Simulation summary

Co8WNb2Ta [#156], V_Co (q = 0) (site 2 of 4), 36-atom host supercell, chemical potentials taken from the elemental phases | PBEsol (remark: doubtful: the cells may be in different spin or electronic states, so their differences needn't come from the stated change) | ΔEf 2.34 eV
InAl3P4 [P-4m2], Ga substituting for Al (site 1 of 2), 1 in 12 | DD-RSH-CAM | theoretical largest gap near EF 2.373 eV | theoretical highest occupied to lowest unoccupied eigenvalue gap 2.373 eV
Zr2PdNi2, (100) film, about 10 Å thick (on the ordered crystal's own axes) | PBEsol | N(E) within ~0.2 eV of EF 0.756 states/eV per atom
Pd5YCaSi2 [#123] | HISS | N(E) within ~0.4 eV of EF 0.359 states/eV per atom
K2HOCl [P21/m] | HSE06 | unit cell dimension a 6.533 angstrom | b 4.214 angstrom | unit-cell edge length c 8.241 angstrom | ρ_calc 2.005 g cm⁻³ | avg. NN distance rNN 2.042 angstrom | β (conventional cell) 107.4 deg
NiIrSrSb2(100) slab [#129], d_slab = 13.6 Å | HISS | theoretical Eg 0.00 eV
AgCu2BiF8 [I-4], neutral Cu vacancy (site 1 of 2), 24-atom cell | HSE06 (remark: doubtful) | theoretical largest gap near EF 2.409 eV
Sn3ZnAu3(0001) slab [#148], d_slab = 11.5 Å | r2SCAN | workfunction 4.57 eV
TiInAgCu2Se4 [#111] | M06-SX (remark: doubtful: it includes the strain energy of another functional's geometry) | alloy formation enthalpy from the P-43m parent compounds Ag3InTiSe4 and Cu3InTiSe4 -22.08 meV atom⁻¹
Sc2SeS [#160], C_i (q = 0), 52-atom host supercell, chemical potentials taken from the elemental phases | PET-MAD-S 1.6 (machine-learned potential) | ΔEf 2.92 eV
AlGa3Sc2N6 [#65] | HSE06 | V/N 10.0 A^3/atom
AuPd8Sr3 [#12], Sr_Pd (q = 0) (7-fold site), 36-atom supercell | r2SCAN | N(E) within ~0.4 eV of EF 0.453 states/eV per atom
Cd2Zn3S3Se2 [Cm], neutral S vacancy (next to 4 Zn), 30-atom cell | HSE06 | mean outward NN displacement Δr around the defect -0.122 angstrom | largest host-atom relaxation distance 0.678 angstrom
Hg2CdSSe2 [#8], Te_S, 1 of 6 replaced | HISS | theoretical largest gap near EF 0.895 eV | theoretical highest occupied to lowest unoccupied eigenvalue gap 0.895 eV
C15 Rh2Lu, Ni_Rh, 1 of 16 replaced | HSE06 | N(E) within ~0.4 eV of EF 0.545 states/eV per atom
Fe2Ge, slab cut parallel to the (10-10) plane, ≈11 Å thick, Fe → Pt substitution at the outermost Fe sites | HSE12s (remark: doubtful) | workfunction 4.93 eV
Ag7CuAu [Cm] | HISS | theoretical Eg 0.00 eV
GeCu2O4 [Fddd], Pd substituting for Cu, 1 in 8 | r2SCAN | substitution energy 0.94 eV
InTi2S [#166] | PBEsol+DMFT | largest paramagnetic-state d-shell local moment at long times 0.204 μ_B | largest instantaneous d-electron local moment 1.676 μ_B
Gd2Zr2O7 [Fd-3m], S substituting for O (next to 2 Zr), 1 in 28 | PBEsol | total spin magnetic moment of the cell 56 μ_B | largest local spin magnetic moment μ_spin 6.865 μ_B
Al2Ga4InAs7 [#160], V_As (q = 0) (site 3 of 7), 42-atom host supercell, chemical potentials taken from the elemental phases | HSE06 (remark: doubtful: it includes the strain energy of another functional's geometry) | ΔEf 4.51 eV
La2Ni3Si2 [C2/m], (001) surface, 11.9 Å film | LDA | workfunction 3.87 eV
Pt9Sn2Sb [P4/mmm], Fe substituting for Pt (site 2 of 4), 1 in 18 | PBEsol | unit cell dimension a 4.009 angstrom | unit-cell edge length c 11.99 angstrom | ⟨dNN⟩ (dopant site, 12-fold coordination) 2.792 angstrom | atomic volume change ΔΩ/Ω0 -0.762 %
ReOF2, neutral O vacancy in a sheet, 32-atom cell | PBEsol | theoretical largest gap near EF 0.373 eV | theoretical highest occupied to lowest unoccupied eigenvalue gap 0.373 eV
Pd2Al [Pnma] | HSE06 | N(E) within ~0.4 eV of EF 0.289 states/eV per atom
LaCO [C2/m], (010) surface, 7.9 Å film | LDA | theoretical Eg 2.71 eV
cubic V2ZrO7 [#205], Ti_V, 1 of 8 replaced | r2SCAN | unit cell dimension a 8.954 angstrom | ⟨dNN⟩ (dopant site, 4-fold coordination) 1.803 angstrom | atomic volume change ΔΩ/Ω0 0.903 %
BiSb2GaTe6 [#8], two-dimensional crystal, 1 monolayer | r2SCAN+D3(BJ)-ATM | VBM depth below vacuum 5.00 eV
AuPdSc2(110) slab [#123], d_slab = 7.0 Å | r2SCAN | workfunction 3.48 eV
MoTiHf2N2(010) slab [#38], d_slab = 3.7 Å | HSE06 | N(E) within ~0.2 eV of EF 0.565 states/eV per atom
SnZr3N [#63], P_N, 1 of 6 replaced | WC | N(E) within ~0.4 eV of EF 0.522 states/eV per atom
In3Ni2 [#164], Re_Ni, 1 of 12 replaced | MS1 (remark: doubtful: it includes the strain energy of another functional's geometry) | substitution energy 2.27 eV